Calculated properties

CrMoF5 (P21/c) by r²SCAN+U => bulk-to-shear modulus ratio 2.08, longitudinal sound velocity 4.01 km/s, shear wave velocity 2.17 km/s, mean acoustic wave velocity 2.42 km/s, Debye temperature TD 294 K, amorphous limit of the lattice thermal conductivity 0.77 W/(m·K)
Zn3CdFr2F12 (R-3m) by r2SCAN => ρ × λ (worst axis) 71.5 ×10⁻¹⁶ Ω m², current spin polarization -100 %
CdRb2I2Cl2 (I4/mmm) by r2SCAN => r2SCAN Eg w/o SOC 2.84 eV
Na2Pb2Ge2O7 (P-3) by r2SCAN => 4p orbital population per Ge atom (occupied states) 1.0, mean energy of the filled germanium 4p states measured from the valence band edge -3.95 eV, 2p orbital population per O atom (occupied states) 5.0, mean energy of the filled oxygen 2p states measured from the valence band edge -2.22 eV
GaAuTe4 (C2/m) by r²SCAN+rVV10 => bandgap calculated with spin–orbit coupling (SOC) 0.00 eV
Sn3Rh9Y3B2 (P-62m) by r2SCAN => color coordinate L* 77, CIELAB a* 0.00, b* 1, C* (CIELAB color) 1
Ga3PdMg2 (P63/mmc) by r2SCAN => 4d orbital population per Pd atom (occupied states) 9.3, centre of gravity of the occupied Pd 4d states with respect to the Fermi energy -3.97 eV, 4s orbital population per Ga atom (occupied states) 1.1, centre of gravity of the occupied Ga 4s states with respect to the Fermi energy -7.00 eV, 4p orbital population per Ga atom (occupied states) 2.7, centre of gravity of the occupied Ga 4p states with respect to the Fermi energy -3.91 eV
Al3MnLa2 (P63/mmc) by r2SCAN => main component Vzz of the EFG tensor at La 14.7 ×10²¹ V/m², (Vxx − Vyy)/Vzz at the La site 0.09, La NQCC (absolute value) 73.3 MHz, highest pure quadrupole resonance frequency of lanthanum 15.7 MHz, main component Vzz of the EFG tensor at Mn -0.79 ×10²¹ V/m², (Vxx − Vyy)/Vzz at the Mn site 0.32
Ag5AsO6 (C2/m) by r2SCAN => color coordinate L* 47, CIELAB a* 3, b* 1, C* (CIELAB color) 4
HfTi3In3 (P63/m) by r2SCAN => highest spin moment in any atom-centred sphere 0.91 Bohr magnetons
AuZn3 (Pm-3n) by r2SCAN => C_abs/V of a small sphere in water (400–700 nm) 8.8 μm²/μm³, C_abs/V of a small sphere in water (700–1350 nm) 4.2 μm²/μm³
TbZn2 (Imma) by r2SCAN => electronic DOS at the Fermi energy 0.57 per eV per atom